DFT results

cubic diamond (carbon), substitutional silicon dopant complexed with hydrogen in an interstitial position, spin magnetic moments of 0 and 1 μB in charge states +1 and 0, respectively, metastable in charge state +1 by HISS (remark: the pair isn't bound at some charges; one vibration describes it poorly; such values missed their lab check) → mean number of phonons emitted (Huang–Rhys factor) on relaxing in charge state +1 from the charge 0 geometry 4.9, effective vibrational energy ħΩ of the charge +1 state along the +1/0 configuration coordinate 145 meV, mean number of phonons emitted (Huang–Rhys factor) on relaxing in charge state 0 from the charge +1 geometry 19, effective vibrational energy ħΩ of the charge 0 state along the +1/0 configuration coordinate 134 meV, emission FWHM at 0 K for hole capture in charge state 0 0.19 eV
a-InGaZnO (In:Ga:Zn = 3:2:1), Ga atom (bonded to 4 O; 3.11 Å from the defect) at an O vacancy (charge +2; the missing O was bonded to 1 In, 1 Ga and 1 Zn; nearest metals Ga at 2.1 Å, Zn at 2.1 Å, In at 2.2 Å, Ga at 3.1 Å and Ga at 3.3 Å) by HSE06 on r²SCAN geometries (remark: such values missed their lab check; a learned potential made the glass) → ⁷¹Ga quadrupolar coupling constant C_Q 17.5 MHz
OCH3-functionalized α-cristobalite SiO2(101) at 4.9 nm⁻², recoil ejection of O from the surface, oxygen at a depth of 3.31 Å from the slab's highest atom, attached through 2 O–Si bonds, recoiling perpendicularly outward, 0 K, 1.63 nm² cell by RPBE on r²SCAN geometries (remark: not checked against measurements) → rigid dissociation energy for loss of neutral O (no atoms relaxed) 8.76 eV
bare InP(110) surface, reaction ZnEt2 → ZnEt* + Et* (dissociative adsorption), 1.47 nm² surface cell by transition-state theory on HSE06-D3(BJ)//r²SCAN+rVV10 (remark: r2SCAN+rVV10 missed its lab check on barriers) → base-10 logarithm of the rate constant (s⁻¹) at 100 °C, with the adsorbed state as the initial state 8.5, base-10 logarithm of the rate constant (s⁻¹) at 200 °C, with the adsorbed state as the initial state 9.3, base-10 logarithm of the rate constant (s⁻¹) at 300 °C, with the adsorbed state as the initial state 9.8, base-10 logarithm of the rate constant (s⁻¹) at 400 °C, with the adsorbed state as the initial state 10.1
near-interfacial V_O defect containing 2 added H atoms, a-HfO2 on a-SiO2, 5.5 Å from interface 1 on the amorphous HfO2 side by HISS (remark: one site in one model; the same calculation in HSE06 missed its lab check) → trap energy ET − EV for the +2/0 transition, with respect to the a-HfO2 valence band 4.26 eV
the first transition state in the aqueous cleavage of the In-O bond of In(OH)2(H2O)-OIn(OH)2(H2O) (a cluster model of In2O3) by HBr, 3 further explicit waters, etchant at 1 mol/L, its parts already together, a path on which the metal first binds the new group; at this point: In-Br forms by ωB97M-V/SMD//B3LYP-D4 → In-Br Wiberg bond order (forming bond) 0.24
surface reaction SiH4_ad → SiH3_ad + H_ad on Si-terminated CoSi2(111) in the presence of 9.9 coadsorbed Cl per nm², surface cell area 1.12 nm² by harmonic transition-state theory on RPBE//rev-vdW-DF2 (remark: the layer has a lower arrangement that the search missed; the surface itself rearranges; the layer rearranges into a higher form than its reference, and a lower one may exist; may include a further rebuilding of the surface) → log10 of the reactive sticking probability at 300 °C, assuming no blocking by the layer -21.6
reaction of Si(OSiH3)2(SiH3)-H with water, assisted by NH3, in aqueous solution that breaks the Si-H bond (a cluster representing silicon's native oxide), 3 additional explicit H₂O, etchant at 1 mol L⁻¹, associative reaction path by PBE0-D3(BJ)/SMD//B3LYP-D4 (remark: this method missed its lab check) → effective activation Gibbs energy at 25 °C (maximum rise above the lowest preceding minimum, reactants included) 54.4 kJ mol⁻¹, log10 of the per-bond transition state theory rate in s⁻¹ at 25 °C in 1 M etchant 3.3
Ru(0001), with a quarter layer of O in hcp hollows (2×2), band of the antisymmetric deformation of CH3 bonded to Ru (2 modes per cell) at the reacting site after the step Pt(MeCp)Me3 → Pt(MeCp)Me2* + Me*, 1.0 nm² cell by rev-vdW-DF2 (remark: such values missed their lab check in r2SCAN+rVV10; the product may have lower forms) → harmonic vibrational frequency (intensity-weighted average) 1378 cm^-1
amorphous oxide of Ga and Zn in the atomic ratio 5:1, O atom (bonded to 2 Ga and 1 Zn; to 2 Ga and 2 Zn without the defect; 1.88 Å from the defect) at an O vacancy holding two H (charge +2; as one H on metal and a hydroxyl; the missing O was bonded to 3 Ga; nearest metals Ga at 1.8 Å, Ga at 2.0 Å, Ga at 2.2 Å, Ga at 3.1 Å and Zn at 3.6 Å) by r2SCAN (remark: not checked against measurements; a learned potential made the glass; without the cell's charged background, about 0.2 eV higher per unit of positive charge; with the core hole its sign may differ) → ΔEB(O 1s, initial state) with respect to the pristine-film O average 0.66 eV, initial-state oxygen 1s core-electron binding energy minus that of the same atom without the defect 0.46 eV
Cl-terminated Ge(001)-(2×1) except at the reaction site, reaction GaCl3(g) → GaCl2* + Cl* (dissociative adsorption) at the two atoms of one dimer (bare Ge and bare Ge), 2.56 nm² surface cell by RPBE//r²SCAN+rVV10 (remark: r2SCAN+rVV10 missed its lab check on barriers; a higher saddle may lie on the way; a lower path may exist; the saddle covers only a later part of the step; the saddle covers only part of the step) → barrier for the reverse reaction 0.14 eV
O loss from MoO2Br2* to form MoOBr2* and O* on the Si-terminated (112) facet of tetragonal-phase MoSi2 already carrying 16.9 Si adatoms per nm², surface cell area 1.24 nm² by harmonic transition-state theory on rev-vdW-DF2 (remark: this method missed its lab check on clean surfaces' barriers; the surface itself rearranges; the layer rearranges into a lower form than its reference; the layer has a lower arrangement that the search missed; the barrier may be too high, as the path starts above the reactants' lowest state; counts from the reactant's rearranged layer; the top may be too high, as its layer is in a higher form than the reactant's; may be too fast, as any rise to the separated fragments isn't counted) → log10 k_fwd (s⁻¹) at 200 °C 7.6, log10 k_fwd (s⁻¹) at 300 °C 8.4, log10 k_fwd (s⁻¹) at 400 °C 9.0
reaction WH2Cp2(g) + 26 O3(g) → W(s) + 10 CO2(g) + 26 O2(g) + 6 H2O(g) by ωB97M(2) with measured sublimation enthalpies (remark: the same calculation in ωB97M-V missed its lab check) → ΔHr at 298 K -105.24 eV
aqueous Hf-O scission with H3PO4 as the etching species (Hf(OH)3-OHf(OH)3 cluster for HfO2), 1 further explicit water, 1 mol/L etchant, metal-first pathway (the new group binds the metal first) by PBE0-D3(BJ)/SMD//B3LYP-D4 (remark: this method missed its lab check; the change with temperature is unreliable; the metal has fewer neighbors than in many solids, so may react far more easily than its film; the metal may hold too few waters; ωB97M-V's barriers on metals are below measured ones; forms with a further bridge, which can be much lower, were left out) → log10 of the per-bond transition state theory rate in s⁻¹ at 80 °C in 1 M etchant 4.8, log10 of the per-bond transition state theory rate in s⁻¹ at 160 °C in 1 M etchant 5.9
cubic aluminum arsenide [F-43m], Al-site Mn at the 30° As-core Shockley partial, Burgers vector 1/6⟨112⟩, line along ⟨110⟩, glide plane (111), core structure: glide set, with its core atoms paired along the line, one defect per 16.1 Å of line by HSE06 on r²SCAN geometries (remark: the same calculation in r2SCAN missed its lab check in Si; includes the potential of a charged line, which depends on the cell) → binding energy to the dislocation in charge state -1 (positive = attractive) 0.56 eV
ordinary Si–O bond near the interface between the SiO2 film and Si0.75Ge0.25(001) strained to match Si, 0.8 Å into the amorphous SiO2 from interface 1, total charge 0, reaction: among the atoms of Si-O + HCl, a step that breaks Cl-H and forms Si-Cl and O-H by r²SCAN+rVV10 (remark: one path at one site in one model; not checked against measurements) → IS energy referenced to the separated reactants, neutral site and gas-phase HCl 0.27 eV, final-state energy on the reaction path, measured from the unreacted neutral site and isolated HCl 1.49 eV
HZO [Pc], silicon-for-hafnium substitution complexed with hydrogen in an interstitial position, polar orthorhombic phase, Hf and Zr in alternate (001) planes, charge 0, spin 1/2, about C1 symmetry, nucleus: O with 1 Si at 1.66 Å and 2 Zr at 2.10 to 2.28 Å, 1.66 Å from the atom with the most spin by HSE06 (remark: this charge is never the stable one) → a_iso(¹⁷O) -39.7 MHz, ¹⁷O anisotropic HFCC A_aniso (A∥ = A_iso + 2A_aniso) -9.11 MHz, nuclear quadrupole coupling constant of ¹⁷O -3.36 MHz, EFG asymmetry parameter η 0.87, net spin within the atom's Voronoi cell 0.053 electrons, local s-channel spin population (PAW-sphere projection) 0.005 electrons
amorphous Si4O5N2 with one added Ir atom, in charge state 0, mean value across supercells by DD-PBE0 on r²SCAN geometries (remark: not checked against measurements; a learned potential made the glass) → migration barrier over 10 Å from the lowest-energy site 3.93 eV
hydrogenated amorphous carbon (a-C:H) with 36% H (modelled as C96H54), reaction C=C + NH3 → C(NH2)-CH of one molecule with one C=C bond, at one 1.35 Å bond picked for a low transition state and for a low product, with the attacked C bonded to 1 H and 2 C, and the double bond's other C to 1 H and 2 C at angles of 118° and 126° to the bond by r²SCAN on r²SCAN+rVV10 geometries (remark: the same calculation in r2SCAN+rVV10 missed its lab check on reaction energies; the glass is a bond-switching model) → ΔE_rxn (vs. free molecule + empty glass, negative = favourable) -0.80 eV
the reaction PF2O* → PFO* + F* on Rh(100) by rev-vdW-DF2 (remark: this method missed its lab check) → intrinsic activation energy of the surface step, from the adsorbed reactant 0.94 eV
zincblende boron phosphide [F-43m], iridium-for-boron substitution, each chemical potential set to the energy per atom of the pure element by rev-vdW-DF2 with HSE06 band edges (remark: not checked against measurements) → formation energy (EF = Eg/2) 3.43 eV, most stable charge state with the Fermi level at midgap 0.00 e
amorphous In-Ga oxide (In:Ga = 1:5), Ga atom (bonded to 4 O; 3.55 Å from the defect) at an O vacancy holding one H (charge -1; as H on metal; the missing O was bonded to 1 In and 2 Ga; nearest metals Ga at 1.3 Å, Ga at 1.8 Å, In at 2.4 Å, Ga at 3.1 Å and Ga at 3.6 Å) by LAK on r²SCAN geometries (remark: such values missed their lab check; a learned potential made the glass; the structure isn't a minimum in HSE06; it may ionize in a larger cell; metals trap two of the electrons, and in HSE06 such forms are almost never as stable as charge +1) → ⁷¹Ga quadrupolar coupling constant C_Q 20.9 MHz
clean Au(111), Si atom (in SiH3; bonded to 3 H, and to Au of the surface) of the adsorbed product of the step SiH4 → SiH3* + H*, θ = 0.86 nm⁻² by RPBE ΔSCF on r²SCAN+rVV10 geometries (remark: not checked against measurements; the real surface's full reconstruction is left out; the product may have lower forms) → shift in Si 2p3/2 core ionisation energy (binding energy plus adsorbate-free surface work function) relative to silicon attached to 4 H in SiH4 gas -2.82 eV
hexagonal palladium silicide [P-62m], cobalt-for-palladium substitution, most stable of the symmetry-inequivalent sites by optB86b-vdW on r²SCAN geometries (remark: not checked against measurements) → defect formation energy of dissolved Co, chemical potentials fixed by bulk Co and bulk Pd 0.68 eV
gallium(III) nitride, manganese-for-gallium substitution complexed with hydrogen in an interstitial position, M_tot = 4 μ_B at q = +1, M_tot = 5 μ_B at q = 0 by HSE06 (remark: such values missed their lab check) → spectral width of the emission at T = 0 K (e⁻ capture, initial q = +1) 0.47 eV
rutile TiO2 [P42/mnm], Os on Ti's site, net spin 1 μB at charge -1 and 0 μB at charge -2 by HSE06 (remark: the spin is unsure; depends on the cell's size; such energies were too low in their lab check) → vertical defect-to-conduction-band transition energy, initial charge -2 0.88 eV
Pt(CH3)2(cod) adsorbed on Pt(111), cod: 1,5-cyclooctadiene by rev-vdW-DF2 → shortest Pt(adsorbate)–Pt(surface) bond length 2.58 Å, shortest C–Pt bond length between adsorbate and surface 2.13 Å, length of the longest Pt-C bond within the adsorbed species 2.32 Å, longest C–C bond in the adsorbed species 1.54 Å
reaction Ir(EtCp)(chd)* → Ir(EtCp)* + chd* on Ir(111) precovered with 3.7 NH per nm², 1.61 nm² cell, chd: 1,3-cyclohexadiene by r²SCAN+rVV10//rev-vdW-DF2 (remark: the same calculation in rev-vdW-DF2 missed its lab check on clean surfaces' barriers; the layer has a lower arrangement that the search missed; the search may have missed a lower arrangement of the layer; DFT didn't follow the whole path) → intrinsic activation energy of the surface step, from the adsorbed reactant 1.66 eV, ETS relative to the gas-phase reactant 0.50 eV
zincblende boron nitride, manganese-for-boron substitution, charge 0, spin 2, about D2d symmetry, nucleus: B with 4 N at 1.54 to 1.58 Å, 2.6 Å from the atom with the most spin, mean of 8 alike by r²SCAN on HSE06 geometries (remark: the ground state is unsure) → net spin within the atom's Voronoi cell 0.015 electrons
the aqueous cleavage of the Si-N bond of Si(NH2)3-NHBH2 (a cluster model of SiBN) by water (helped by H3PO4), 3 further explicit waters, etchant at 1 mol/L, associative path by LC-ωPBE-D3(BJ)/SMD//B3LYP-D4 (remark: this method missed its lab check; probably overstates the barrier, as another protonated group would leave first; ωB97M-V's Si-N barriers are far below those from measured etch rates) → maximum Gibbs energy rise from the reactants or any on- or off-path minimum to a later transition state at 25 °C 98.3 kJ mol⁻¹, log10 of the per-bond transition state theory rate in s⁻¹ at 25 °C in 1 M etchant -4.4
a-InGaZnO (In:Ga:Zn = 3:1:2), O atom (bonded to 1 In, 1 Ga and 1 Zn; 3.88 Å from the defect) at interstitial H (charge -1; as a hydroxyl; nearest metals Ga at 2.3 Å, In at 2.6 Å, In at 2.8 Å, In at 2.8 Å and Ga at 3.0 Å) by LAK on r²SCAN geometries (remark: such values missed their lab check; a learned potential made the glass; it may ionize in a larger cell; metals trap two of the electrons, and in HSE06 such forms are almost never as stable as charge +1) → ¹⁷O quadrupole coupling C_Q (eQV_zz/h) 4.37 MHz
4H-silicon carbide, magnesium-for-silicon substitution complexed with a magnesium-for-silicon substitution, 4H polytype, charge 0, spin 2, on the hexagonal site of Si and the quasi-cubic site of Si, about C1 symmetry, nucleus: C with 3 Si at 1.84 to 1.86 Å and 1 Mg at 2.15 Å, 3.47 Å from the atom with the most spin, mean of 3 alike by r²SCAN on HSE06 geometries (remark: a state with opposed spins is lower; the ground state is unsure; in a test radical the isotropic part was over 25% off the all-electron value) → A_iso(¹³C) 17.1 MHz, dipolar ¹³C hyperfine coupling constant T (A∥ = a_iso + 2T) 11.0 MHz